Simulation summary

## CH3NH2 adsorbed on TiN(100) exposing both N and Ti atoms
rev-vdW-DF2 results
vibrational zero-point energy change accompanying adsorption: 0.08 eV
net atoms-in-molecules (AIM) charge of the adsorbate: 0.02 e
work-function difference between the surface with and without the adsorbate, one adsorbate per 1.07 nm²: -0.55 eV
upper end of the adsorbate's harmonic vibrational spectrum: 3410 cm-1

## Al(iPr-amd)I2 adsorbed on Al-terminated θ-CuAl2(001), iPr-amd: N,N'-diisopropylacetamidinate
rev-vdW-DF2 results
remark: some starts fell apart, so it may be short-lived
vibrational zero-point energy change accompanying adsorption: -0.02 eV
net atoms-in-molecules (AIM) charge of the adsorbate: -1.88 e
work-function difference between the surface with and without the adsorbate, one adsorbate per 1.83 nm²: -0.35 eV
upper end of the adsorbate's harmonic vibrational spectrum: 3043 cm-1

## SiBr3Cl adsorbed on the Si-terminated Mo3Si(110) surface
rev-vdW-DF2 results
vibrational zero-point energy change accompanying adsorption: 0.01 eV
net atoms-in-molecules (AIM) charge of the adsorbate: -0.03 e
work-function difference between the surface with and without the adsorbate, one adsorbate per 1.35 nm²: -0.43 eV
upper end of the adsorbate's harmonic vibrational spectrum: 553 cm-1

## C2H6 on the (211) surface of rhodium
rev-vdW-DF2 results
vibrational zero-point energy change accompanying adsorption: -0.02 eV
net atoms-in-molecules (AIM) charge of the adsorbate: 0.04 e
work-function difference between the surface with and without the adsorbate, one adsorbate per 1.07 nm²: -0.57 eV
upper end of the adsorbate's harmonic vibrational spectrum: 3028 cm-1

## CH2CO on the (110) surface of molybdenum
rev-vdW-DF2 results
vibrational zero-point energy change accompanying adsorption: 0.06 eV
net atoms-in-molecules (AIM) charge of the adsorbate: -1.16 e
work-function difference between the surface with and without the adsorbate, one adsorbate per 1.12 nm²: -0.08 eV
upper end of the adsorbate's harmonic vibrational spectrum: 3102 cm-1

## cyclo[CH2CH2CH2CH2CH2]* on Ni(111)
rev-vdW-DF2 results
vibrational zero-point energy change accompanying adsorption: -0.05 eV
net atoms-in-molecules (AIM) charge of the adsorbate: -0.02 e
work-function difference between the surface with and without the adsorbate, one adsorbate per 0.85 nm²: -0.58 eV
upper end of the adsorbate's harmonic vibrational spectrum: 2992 cm-1

## Al(CH3)3 adsorbed on Cu(111)
rev-vdW-DF2 results
vibrational zero-point energy change accompanying adsorption: -0.01 eV
net atoms-in-molecules (AIM) charge of the adsorbate: 0.05 e
work-function difference between the surface with and without the adsorbate, one adsorbate per 0.9 nm²: -0.18 eV
upper end of the adsorbate's harmonic vibrational spectrum: 3002 cm-1

## Ru(dmbd)(CO)3 adsorbed on Ru/Si-terminated CsCl-type RuSi(110), dmbd: 2,3-dimethylbutadiene
rev-vdW-DF2 results
vibrational zero-point energy change accompanying adsorption: -0.03 eV
net atoms-in-molecules (AIM) charge of the adsorbate: 0.05 e
work-function difference between the surface with and without the adsorbate, one adsorbate per 1.7 nm²: -0.39 eV
upper end of the adsorbate's harmonic vibrational spectrum: 3094 cm-1

## Rh(acac)3 adsorbed on Al/Rh-terminated RhAl(110), acac: acetylacetonate
rev-vdW-DF2 results
vibrational zero-point energy change accompanying adsorption: -0.04 eV
net atoms-in-molecules (AIM) charge of the adsorbate: -0.72 e
work-function difference between the surface with and without the adsorbate, one adsorbate per 1.77 nm²: -1.04 eV
upper end of the adsorbate's harmonic vibrational spectrum: 3113 cm-1

## H2 adsorbed on Si-terminated ZrSi2(021) (axes c < a < b)
rev-vdW-DF2 results
vibrational zero-point energy change accompanying adsorption: 0.13 eV
net atoms-in-molecules (AIM) charge of the adsorbate: -0.09 e
work-function difference between the surface with and without the adsorbate, one adsorbate per 0.92 nm²: -0.20 eV
upper end of the adsorbate's harmonic vibrational spectrum: 3395 cm-1

## HiPr-amd adsorbed on Ni-terminated δ-Ni2Si(100) (axes b < a < c), HiPr-amd: N,N'-diisopropylacetamidine
rev-vdW-DF2 results
vibrational zero-point energy change accompanying adsorption: 0.06 eV
net atoms-in-molecules (AIM) charge of the adsorbate: 0.07 e
work-function difference between the surface with and without the adsorbate, one adsorbate per 1.57 nm²: -1.19 eV
upper end of the adsorbate's harmonic vibrational spectrum: 3150 cm-1

## MoCl3 adsorbed on the Si-terminated Mo5Si3(110) surface
rev-vdW-DF2 results
vibrational zero-point energy change accompanying adsorption: 0.04 eV
net atoms-in-molecules (AIM) charge of the adsorbate: -0.95 e
work-function difference between the surface with and without the adsorbate, one adsorbate per 1.01 nm²: 0.55 eV
upper end of the adsorbate's harmonic vibrational spectrum: 363 cm-1

## MoI4 adsorbed on the (110) facet of tetragonal-phase MoSi2 terminated by molybdenum and silicon
rev-vdW-DF2 results
vibrational zero-point energy change accompanying adsorption: 0.02 eV
net atoms-in-molecules (AIM) charge of the adsorbate: -0.80 e
work-function difference between the surface with and without the adsorbate, one adsorbate per 1.25 nm²: 0.21 eV
upper end of the adsorbate's harmonic vibrational spectrum: 213 cm-1

## CH3NCH2 adsorbed on Si-terminated C54-TiSi2(111)
rev-vdW-DF2 results
vibrational zero-point energy change accompanying adsorption: 0.07 eV
net atoms-in-molecules (AIM) charge of the adsorbate: -1.24 e
work-function difference between the surface with and without the adsorbate, one adsorbate per 1.36 nm²: -0.49 eV
upper end of the adsorbate's harmonic vibrational spectrum: 3013 cm-1

## AlCpI2 adsorbed on Al/Ir-terminated IrAl(110)
rev-vdW-DF2 results
remark: some starts fell apart, so it may be short-lived
vibrational zero-point energy change accompanying adsorption: -0.01 eV
net atoms-in-molecules (AIM) charge of the adsorbate: -0.12 e
work-function difference between the surface with and without the adsorbate, one adsorbate per 1.02 nm²: -0.23 eV
upper end of the adsorbate's harmonic vibrational spectrum: 3071 cm-1

## SiH2I2 adsorbed on the Si-terminated CoSi2(111) surface
rev-vdW-DF2 results
vibrational zero-point energy change accompanying adsorption: 0.01 eV
net atoms-in-molecules (AIM) charge of the adsorbate: 0.03 e
work-function difference between the surface with and without the adsorbate, one adsorbate per 1.12 nm²: -0.30 eV
upper end of the adsorbate's harmonic vibrational spectrum: 2187 cm-1